DFT results

With r²SCAN+D3(BJ), we obtain for a neutral S-on-Mo antisite (S_Mo) in hexagonal MoNbS2Se2 (No. 187) (calculated in a cell of 24 atoms) a mean radial displacement of the defect's first coordination shell (positive outward) of 0.063 angstrom and a maximum host-atom displacement Δr_max of 0.105 angstrom.

Calculations on a neutral missing Al atom (V_Al) in trigonal Al2Ni2Zn (No. 164) (calculated in a cell of 30 atoms) with DFT-r2SCAN yield a mean radial displacement of the defect's first coordination shell (positive outward) of -0.015 angstrom and a maximum host-atom displacement Δr_max of 0.075 angstrom.

With DFT-PBEsol, we obtain for a neutral missing Sn atom (V_Sn) (site 2 of 3) in orthorhombic AgSn5 (No. 69) (calculated in a cell of 24 atoms) a mean radial displacement of the defect's first coordination shell (positive outward) of -0.001 angstrom and a maximum host-atom displacement Δr_max of 0.292 angstrom.

Calculations on a neutral Pb-on-Cd antisite (Pb_Cd) in monoclinic CdK2O4Pb (No. 10) (calculated in a cell of 32 atoms) with DFT-r2SCAN yield a mean radial displacement of the defect's first coordination shell (positive outward) of 0.101 angstrom and a maximum host-atom displacement Δr_max of 0.112 angstrom.

With DFT-PBEsol, we obtain for a neutral missing O atom (V_O) (site 1 of 3) in monoclinic Bi2CaO8Ru (No. 10) (calculated in a cell of 24 atoms) a mean radial displacement of the defect's first coordination shell (positive outward) of 0.132 angstrom and a maximum host-atom displacement Δr_max of 0.914 angstrom.

Calculations on a neutral Sb-on-Pt antisite (Sb_Pt) in half-Heusler PtSbYb (calculated in a cell of 24 atoms) with DFT-r2SCAN yield a mean radial displacement of the defect's first coordination shell (positive outward) of 0.185 angstrom and a maximum host-atom displacement Δr_max of 0.239 angstrom.

With DFT-r2SCAN, we obtain for a neutral Cu vacancy (site 1 of 2) in Pt3Cu4 (R3) (28-atom cell) a mean radial displacement of the defect's first coordination shell (positive outward) of -0.014 angstrom and a maximum host-atom displacement Δr_max of 0.027 angstrom.

Calculations on a neutral Sb-on-In antisite (Sb_In) (next to 3 As, 2 In and 1 Sb) in triclinic AsIn3Sb2 (No. 1) (calculated in a cell of 36 atoms) with DFT-PBEsol yield a mean radial displacement of the defect's first coordination shell (positive outward) of 0.011 angstrom and a maximum host-atom displacement Δr_max of 0.158 angstrom.

With DFT-PBEsol, we obtain for a neutral missing Fe atom (V_Fe) in tetragonal FeHf4Zn3 (No. 123) (calculated in a cell of 32 atoms) a mean radial displacement of the defect's first coordination shell (positive outward) of -0.029 angstrom and a maximum host-atom displacement Δr_max of 0.030 angstrom.

With DFT-PBEsol, we obtain for a neutral missing Sn atom (V_Sn) (site 3 of 8) in triclinic Ge2S9SeSn8 (No. 1) (calculated in a cell of 40 atoms) a mean radial displacement of the defect's first coordination shell (positive outward) of 0.077 angstrom and a maximum host-atom displacement Δr_max of 0.182 angstrom.

Calculations on a neutral missing P atom (V_P) in rhombohedral Ca2PRh3 (No. 166) (calculated in a cell of 24 atoms) with DFT-r2SCAN yield a mean radial displacement of the defect's first coordination shell (positive outward) of 0.121 angstrom and a maximum host-atom displacement Δr_max of 0.183 angstrom.

Calculations on a neutral Pb-on-Se antisite (Pb_Se) (site 6 of 6) in trigonal MgPb3Se6Sn2 (No. 156) (calculated in a cell of 36 atoms) with DFT-r2SCAN yield a mean radial displacement of the defect's first coordination shell (positive outward) of 0.126 angstrom and a maximum host-atom displacement Δr_max of 0.266 angstrom.

Calculations on a neutral missing S atom (V_S) in rhombohedral GeS3Se3Y8 (No. 166) (calculated in a cell of 30 atoms) with DFT-r2SCAN yield a mean radial displacement of the defect's first coordination shell (positive outward) of 0.004 angstrom and a maximum host-atom displacement Δr_max of 0.035 angstrom.

Calculations on a neutral missing Cu atom (V_Cu) in rhombohedral Al4CoCuNi2 (No. 166) (calculated in a cell of 32 atoms) with DFT-r2SCAN yield a mean radial displacement of the defect's first coordination shell (positive outward) of -0.071 angstrom and a maximum host-atom displacement Δr_max of 0.081 angstrom.

Calculations on a neutral Rh-on-Ir antisite (Rh_Ir) (site 1 of 2) in orthorhombic B4Ir4RhY2 (No. 69) (calculated in a cell of 33 atoms) with DFT-r2SCAN yield a mean radial displacement of the defect's first coordination shell (positive outward) of 0.001 angstrom and a maximum host-atom displacement Δr_max of 0.007 angstrom.

Calculations on a neutral missing Pd atom (V_Pd) (site 2 of 5) in tetragonal Ag3CuPd12 (No. 123) (calculated in a cell of 32 atoms) with DFT-r2SCAN yield a mean radial displacement of the defect's first coordination shell (positive outward) of -0.019 angstrom and a maximum host-atom displacement Δr_max of 0.030 angstrom.